DFT results

HfZrO4 in Pc, vacancy–W complex (v_O–W_Hf), polar orthorhombic phase, Hf and Zr in alternate (001) planes, charge +3, spin 1/2, on the O site with 2 Hf and 2 Zr at a mean 2.19 Å, about C1 symmetry, nucleus: Zr with 7 O at 2.03 to 2.32 Å, 3.4 Å from the atom with the most spin | DD-PBE0 on HSE06 geometries (remark: hardly checked against measurements for such a metal; the isotropic part is numerically unsure by about 3 MHz; the isotropic part lacks core polarization) | isotropic ⁹¹Zr HFCC -25.9 MHz
monoclinic ZrO2 in P21/c, Ta–Sr complex (Ta_Zr–Sr_Zr), charge 0, spin 1/2, about C1 symmetry, nucleus: Zr with 7 O at 1.98 to 2.47 Å, 2.1 Å from the atom with the most spin | PBEsol on HSE06 geometries (remark: this charge is never the stable one; the isotropic part is numerically unsure by about 3 MHz; the isotropic part lacks core polarization) | isotropic ⁹¹Zr HFCC 10.0 MHz